DFT results

Task: estimate the SCAN+rVV10 result for a Ta-on-Ti substitution (TaTi) in cubic BRh₆Ti₂ (Fm-3m) (sublattice concentration 1/8) (remark: doubtful: it includes the strain energy of another functional's geometry).
Answer: ΔE_sub 0.51 eV

Task: estimate the DFT (PBEsol) result for the (100) surface of InGaWO6 (P-421m) (7.0 Å film) (remark: doubtful: the cells may differ in a second way, such as a distortion that only some of them made, so their differences needn't come from the stated change).
Answer: conduction band minimum below the vacuum level 5.25 eV

Task: estimate the DFT (r2SCAN) result for neutral interstitial O (Oᵢ) in tetragonal Hf₂MoPt (P4/mmm) (32-atom supercell).
Answer: electronic density of states near the Fermi level (within about 0.4 eV) 0.641 states/eV per atom

Q: What does DFT (r2SCAN) give for monoclinic As₄Nb₃Te₄V (C2)?
A: The net magnetic moment μ is 0.17 μB per atom.

Task: estimate the DFT (PBEsol) result for trigonal AgF₆FrGe (P312).
Answer: calculated largest energy gap near the Fermi level 2.759 eV and calculated energy gap between occupied and unoccupied states 2.759 eV

Q: What does DFT (r2SCAN) give for Se substituting for As in Ga2AlPAs2 (Cm) (1 in 10)?
A: The lattice constant a is 6.865 Å, the unit-cell parameter b is 11.91 Å, the cell length c is 3.958 Å, the ⟨dNN⟩ (dopant site, 4-fold coordination) is 2.551 Å and the change in average atomic volume is 0.473 %.

Q: What does PET-OMAD-S (machine-learned potential) give for a neutral missing Nb atom (VNb) (next to 6 Mo, 6 Nb and 2 W) in monoclinic Mo₅Nb₅W₂ (C2/m) (36-site supercell, all Δμ = 0 relative to the elemental phases)?
A: The formation enthalpy is 3.59 eV.

Task: estimate the SG4 result for rhombohedral Cu₂GaRhSc₄(10-10) surface (R-3m) (thickness t = 5.3 Å).
Answer: electronic density of states near the Fermi level (within about 0.2 eV) 0.825 states/eV per atom

Q: What does v2-sregTM give for monoclinic F₂O₂Rb(0 1 0) surface (C2/m) (thickness t = 8.8 Å)?
A: The calculated direct band gap is 0.875 eV.

Task: estimate the DFT (PBEsol) result for tetragonal Br₂Cs₄O (I4/mmm).
Answer: electron effective mass 0.39 m0

Q: What does DFT (PBEsol) give for half-Heusler GeNiTi (F-43m)?
A: The B0 is 161 GPa.

Q: What does hybrid DFT (HSE06) give for tetragonal O₄VW(1 0 0) surface (P-42₁m) (thickness t = 9.4 Å) (remark: doubtful)?
A: The calculated direct band gap is 0.809 eV.

Q: What does DFT-LDA give for a neutral In vacancy (site 5 of 6) in In3PAs2 (Cm) (36-atom cell, from the pure elements) (remark: doubtful: it includes the strain energy of another functional's geometry)?
A: The formation enthalpy is 3.74 eV.

Q: What does DFT (r2SCAN) give for the (110) surface of Pd3Se (Cmcm) (9.1 Å film)?
A: The E_surf is 1.10 J/m^2.

Task: estimate the r2SCAN+rVV10 result for Mo substituting for Ga in chalcopyrite CuGaTe2 (I-42d) (1 in 10) (remark: doubtful: it includes the strain energy of another functional's geometry).
Answer: ΔE_sub 2.51 eV

Q: What does r2SCAN-L give for monoclinic NbS₃TeW (Pm)?
A: The electronic density of states near the Fermi level (within about 0.4 eV) is 0.454 states/eV per atom.

Q: What does PBEsol+DMFT give for tetragonal ruthenium monosulfide (RuS) (P4/nmm)?
A: The calculated energy band gap is 0.00 eV.

Q: What does DFT (PBEsol) give for a neutral Ge antisite on the Cu site (GeCu) (12-fold site) in trigonal Cu₄Ge₂Ti₃ (P31m) (27-atom supercell)?
A: The electronic density of states near the Fermi level (within about 0.4 eV) is 0.587 states/eV per atom.

Task: estimate the DFT (PBEsol) result for orthorhombic InMn₃Ti₅ (Imm2).
Answer: formation enthalpy -0.17 eV per atom

Task: estimate the hybrid DFT (HSE06) result for rhombohedral LaMg₂Sn₂Zn₂ (R-3m) (remark: doubtful: it includes the strain energy of another functional's geometry).
Answer: formation enthalpy -0.35 eV per atom

Q: What does HSE06+D3(BJ) give for a neutral S vacancy (site 5 of 6) in TiMo3S6Te2 (P1) (24-atom cell)?
A: The electronic density of states near the Fermi level (within about 0.4 eV) is 0.343 states/eV per atom.

Q: What does DFT-LDA give for a Ge-on-As substitution (GeAs) in tetragonal AsScTe (P4/nmm) (sublattice concentration 1/8) (remark: doubtful)?
A: The ΔE_sub is 0.41 eV.

Q: What does vdW-DF2 give for a (100) surface slab of Al₂Ba₃Sn₂ (~11 Å thick, outermost Al replaced by In)?
A: The work function φ is 3.66 eV.

Q: What does DFT (r2SCAN) give for trigonal Ga₂InNi₂(0001) surface (P-3m1) (thickness t = 9.7 Å)?
A: The work function φ is 4.66 eV.

Task: estimate the DFT (PBEsol) result for orthorhombic CSiV₃(1 1 0) surface (Cmcm) (thickness t = 5.8 Å).
Answer: electronic density of states near the Fermi level (within about 0.2 eV) 0.942 states/eV per atom

Q: What does DFT (PBEsol) give for triclinic Pb₅Se₆Sn₂Te (P1)?
A: The lattice constant a is 4.318 Å, the unit-cell parameter b is 7.487 Å and the cell length c is 12.94 Å.

Q: What does DFT (PBEsol) give for Ni substituting for Pd (site 3 of 3) in Pd5Zn6 (C2/m) (1 in 15)?
A: The ΔE_sub is 0.80 eV.

Q: What does DFT (r2SCAN) give for a P-on-Se substitution (PSe) (next to 6 La) in tetragonal La₄Se₅Y (I4/mmm) (sublattice concentration 1/25)?
A: The lattice constant a is 4.274 Å, the cell length c is 30.18 Å, the ⟨dNN⟩ (dopant site, 6-fold coordination) is 2.932 Å and the change in average atomic volume is -0.106 %.

Experimentally, bulk B2V3 (P4/mbm) has a band gap of 0 eV (metallic, no gap).
Q: What does DFT (PBEsol) give for tetragonal B₂V₃(1 0 1) surface (P4/mbm) (thickness t = 9.2 Å)?
A: The calculated energy band gap is 0.00 eV.

Task: estimate the DFT (PBEsol) result for the (110) surface of MgPt2Al (P4/mmm) (4.1 Å film).
Answer: calculated energy band gap 0.00 eV

Task: estimate the DFT (r2SCAN) result for a Ni-on-Re substitution (NiRe) in tetragonal ReSTe (I-4m2) (sublattice concentration 1/8).
Answer: cell length c 10.25 Å, ⟨dNN⟩ (dopant site, 3-fold coordination) 2.308 Å and change in average atomic volume 1.655 %

Task: estimate the hybrid DFT (HSE06) result for Hf3NiGe2 (Pnma) (remark: doubtful: it includes the strain energy of another functional's geometry).
Answer: formation enthalpy -0.73 eV per atom